First-principles data

[r2SCAN+rVV10] Cs3HSe (Pmmn, No. 59): volume per atom = 37.0 Å3/atom
[r2SCAN] LiNpO2(AsO4) (P-1, No. 2): average electron effective mass = 4.30 m_0
[r2SCAN] Sr2MgPd2 intermetallic (Fdd2, No. 43): average QTAIM charge of Sr = 1.27 e, average QTAIM charge of Mg = 1.05 e, average QTAIM charge of Pd = -1.79 e
[r2SCAN] EuLuCuS3 (Cmcm): volume per atom = 20.5 Å3/atom
[r2SCAN] D019 Mg3Al: (ρλ)_max (worst transport axis) = 10.1 ×10⁻¹⁶ Ω m²
[r2SCAN] Sc4Ni2Pt intermetallic (R-3m, No. 166): Sc 3d partial density of states at the Fermi level per eV per Sc atom = 0.59, Ni 3d partial density of states at the Fermi level per eV per Ni atom = 0.42, Pt 5d partial density of states at the Fermi level per eV per Pt atom = 0.18
[r2SCAN] scandium rhodium antimonide (Sc3Rh4Sb) (R-3m, No. 166): electron occupation of the 3d subshell per scandium atom = 1.8, occupied Sc 3d band center relative to the Fermi level = -2.81 eV, electron occupation of the 4d subshell per rhodium atom = 8.5, occupied Rh 4d band center relative to the Fermi level = -2.90 eV, electron occupation of the 5s subshell per antimony atom = 1.5, occupied Sb 5s band center relative to the Fermi level = -10.91 eV
[r2SCAN+rVV10] SrAu2Bi2 intermetallic (I4/mmm, No. 139): Im ε_inter at ħω = 3 eV = 13, Im ε_inter at ħω = 5 eV = 7.0
[r2SCAN] Ru2PdZn9 (P4/mmm): first-neighbor distance r(Ru–Zn) = 2.64 angstrom, shortest Zn–Zn bond length = 2.64 angstrom, first-neighbor distance r(Pd–Zn) = 2.66 angstrom
[r2SCAN] Ca2In3Ga intermetallic (Pmm2, No. 25): first-neighbor distance r(In–Ga) = 2.69 angstrom, shortest In–In bond length = 2.81 angstrom, first-neighbor distance r(Ca–In) = 3.28 angstrom, first-neighbor distance r(Ca–Ga) = 3.32 angstrom
[r2SCAN] Mn2Pt5Zn intermetallic (Pbam, No. 55): magnetization M = 1.11 Bohr magnetons per atom
[r2SCAN] Eu(SCN)2 (europium(II) thiocyanate) (C2/c, No. 15): elastic stiffness constant C44 = 20.9 GPa, elastic stiffness constant C55 = 14.8 GPa, elastic stiffness constant C66 = 27.2 GPa, elastic stiffness constant C15 = -8.1 GPa, elastic stiffness constant C25 = -7.3 GPa, elastic stiffness constant C35 = -6.5 GPa
[HSE06] Zn3BeO4 (I-42m): computed electronic band gap = 3.39 eV
[r2SCAN] TiVMoGa intermetallic (F-43m, No. 216): Ti 3d partial density of states at the Fermi level per eV per Ti atom = 0.73, V 3d partial density of states at the Fermi level per eV per V atom = 0.50, Mo 4d partial density of states at the Fermi level per eV per Mo atom = 0.23, Ga 4s partial density of states at the Fermi level per eV per Ga atom = 0.036, Ga 4p partial density of states at the Fermi level per eV per Ga atom = 0.060
[r2SCAN+rVV10] VS2 (vanadium disulfide) (C2/m, No. 12): volume per atom = 18.1 Å3/atom
[r2SCAN] vanadium carbide (V8C7) (P4332, No. 212) (remark: metallic, and in good metals electrons carry most of the heat): B/G ratio = 1.38, speed of sound (longitudinal) = 9.49 km/s, S-wave velocity V_S = 5.76 km/s, Debye velocity = 6.37 km/s, Debye temp. = 894 K, amorphous limit of the lattice thermal conductivity = 2.6 W/m·K